DFT results

r²SCAN+SOC run on Pt4CuGa in C2/m, (110) surface, 10.8 Å film finished: density of states within about 0.2 eV of the Fermi level = 0.632 states/eV per atom